Simulation summary

Calculations on the (01-18) surface of Hg2In2Te (space group R-3m) with r²SCAN+rVV10 yield a γ_surf of 0.5 J/m2.

With DFT-r2SCAN, we obtain for the (100) surface plane of monoclinic PbRhTe (space group P21/c, monoclinic) a γ_surf of 0.6 J/m2.

Calculations on the (010) surface plane of monoclinic Al2CaO4 (space group P21/m, monoclinic) with DFT-r2SCAN yield a γ_surf of 1.1 J/m2.

With DFT-r2SCAN, we obtain for the (100) surface plane of monoclinic FNZr (space group P21/c, monoclinic) a γ_surf of 0.8 J/m2.